When Ba4Rh2AgAuN2 in I4/mmm is calculated with PET-OMat-S (machine-learned potential), the incompressibility is 56 GPa. When Fe2TlSe2 in I4/mmm is calculated with PBEsol+DMFT, the calculated bandgap energy is 0.00 eV. We ran r²SCAN on K3Mg2ZnAs3O12 in C2 and found that its m_e* is 0.51 m₀. We ran PET-OMat-S (machine-learned potential) on a Ti-for-Ge substitution in GeSe2 in I-42d (1 out of 16) and found that its ΔE_sub is -1.75 eV. We ran optPBE-vdW on a 2D slab of WO2F2 (remark: doubtful) and found that its WF is 9.30 eV. When LiCdInTe3 in P1 is calculated with HSE, the VRH shear modulus G is 12.73 GPa, the VRH-averaged elastic modulus E is 33.31 GPa, the ν_VRH is 0.308, the longitudinal sound velocity v_l (polycrystalline) is 3.015 km/s, the transverse acoustic velocity v_T in polycrystalline form is 1.588 km/s and the θ_D from elastic constants is 163.5 K. When Ga5P3Sb2 in Imm2 is calculated with PET-OMat-S (machine-learned potential), the lowest q = 0 optical phonon frequency ν_opt (minus sign if imaginary) is 48.71 cm-1. When TiNbRu2 in P4/mmm is calculated with HISS, the electronic DOS in a window of about ±0.4 eV centered on the Fermi energy is 0.471 states/eV per atom. When Rb2FeI4 in P21 is calculated with r²SCAN, the calculated width of the largest electronic gap close to E_F is 0.883 eV and the calculated highest occupied to lowest unoccupied eigenvalue gap is 0.863 eV. We ran MACE-MPA-0 (machine-learned potential) on a Ni-for-Pd substitution (site 1 of 4) in PtPd9Zn2 in P4/mmm (1 out of 36) and found that its ΔE_sub is 0.16 eV. When a Pb-for-Ag substitution in α-AgGaO2 (1 out of 7) is calculated with TPSSh (remark: doubtful: a hybrid seldom loses a moment, so this one has probably kept a false state from its start), the calculated width of the largest electronic gap close to E_F is 1.773 eV, the calculated highest occupied to lowest unoccupied eigenvalue gap is 0.000 eV, the total spin magnetic moment of the cell is 0.000 μ_B and the largest local spin magnetic moment μ_spin is 0.000 μ_B. Measurements on undoped AgGaO2 (α, delafossite, R-3m) find a band gap of 2.38 eV. We ran r²SCAN on ScZrRu2 in Fm-3m and found that its electronic DOS in a window of about ±0.2 eV centered on the Fermi energy is 0.409 states/eV per atom and its ⟨v_F⟩ is 7.080 10⁵ m/s. When a (11-20)-oriented surface of Sr2PdGa3 in P-6m2 (6.5 Å thick film) is calculated with PET-MAD-S 1.6 (machine-learned potential), the γ_surf is 0.99 J/m^2. When a (11-20)-oriented surface of Au3Cu in R-3m (5.7 Å thick film) is calculated with DFT-LDA, the WF is 4.91 eV. When Ba4Mg5La in P4/mmm is calculated with r2SCAN+SOC (remark: doubtful: it includes the strain energy of another functional's geometry), the formation energy per atom is -0.05 eV/atom. We ran r²SCAN on a Co-for-Rh substitution in V6RhPt in Pm-3 (1 out of 4) and found that its ΔE_sub is 0.89 eV. When W substituting for Fe (site 5 of 7) in Fe11Co2Pt2Ni in Pmm2 (1 in 22) is calculated with mBEEF, the electronic DOS in a window of about ±0.4 eV centered on the Fermi energy is 0.677 states/eV per atom, the spin polarization ratio near the Fermi energy is -50.89 %, the total spin magnetic moment of the cell is 70.99 μ_B and the largest local spin magnetic moment μ_spin is 3.084 μ_B. We ran rVV10 on HfTiNbTe6 in Cm and found that its electronic DOS in a window of about ±0.4 eV centered on the Fermi energy is 0.579 states/eV per atom, its VRH shear modulus G is 14.09 GPa, its VRH-averaged elastic modulus E is 36.60 GPa, its highest zone-center phonon frequency of the computed cell is 236.2 cm-1, its enthalpy of mixing ΔH_mix from the C2/m end members Hf2NbTe6 and Ti2NbTe6 is 2.884 meV atom⁻¹ and its ν_VRH is 0.299. We ran r²SCAN on the (100) surface of MgZrRh in P4/nmm (16.2 Å film) and found that its WF is 3.89 eV. When a (10-10)-oriented surface of CuAuO2 in P63/mmc (7.7 Å thick film) is calculated with GGA-PBEsol, the γ_surf is 0.36 J/m^2. We ran PET-OMat-S+D3(BJ) (machine-learned potential) on Bi2Sb2Te3 in R-3m and found that its formation energy per atom is -0.09 eV/atom. We ran MEAM (force field) on Co5Cu2 in R-3m and found that its cell volume per atom is 11.3 Å^3/atom. When Sr3FeN3 in P63/m is calculated with PBEsol+DMFT, the largest screened d-shell local moment in the paramagnetic phase is 2.249 μ_B and the highest instantaneous on-site magnetic moment of the d electrons is 2.614 μ_B. We ran GGA-PBEsol on a Cr-for-Ge substitution in stannite Cu2CdGeSe4 (1 out of 5) and found that its total spin magnetic moment of the cell is 2 μ_B and its largest local spin magnetic moment μ_spin is 2.232 μ_B.